According to r2SCAN ΔSCF, an O atom (of a hydroxyl; neighbours Ga at 1.98 Å (which has 5 O), Ga at 2.24 Å (5 O), In at 2.27 Å (6 O); H at 0.973 Å; 0.97 Å from the defect) at interstitial H (charge -1; as a hydroxyl; nearest metals Ga at 2.5 Å, In at 2.5 Å, Ga at 2.5 Å, Ga at 2.8 Å and In at 2.9 Å) in amorphous indium gallium oxide with an atomic In:Ga ratio of 1:5 (remark: a learned potential made the glass; metals trap two of the electrons, and in HSE06 such forms are almost never as stable as charge +1; without the cell's charged background, about 0.2 eV higher per unit of positive charge) has a core-level O 1s binding-energy shift (relative to its element's mean in the defect-free film) of 1.32 eV.
According to HSE06+rVV10 on r2SCAN+rVV10 geometries, single Ir atom on freestanding pristine monolayer 1T-PtS₂ (remark: not checked against measurements; a trap on the path costs more to leave) has a barrier to pass through the sheet from where it lands of 2.09 eV.
At the r2SCAN+rVV10 on rescaled r2SCAN geometries level, interstitial H in MoN in Pnma (another low site, H next to 1 N, 1.08 Å from the nearest ideal N site) (remark: not checked against measurements) shows a relative energy (above r2SCAN's most stable site, which has H next to 3 Mo and 4 N; without zero-point energy) of 0.15 eV.
At the optB88-vdW//rev-vdW-DF2 level, O2 adsorbed on Pt(111) (remark: the same calculation in rev-vdW-DF2 missed its lab check on binding energies) shows a harmonic free energy of adsorption at 10 Pa (200 °C) of 0.39 eV, a harmonic free energy of adsorption at 10 Pa (300 °C) of 0.64 eV and a harmonic free energy of adsorption at 10 Pa (400 °C) of 0.89 eV.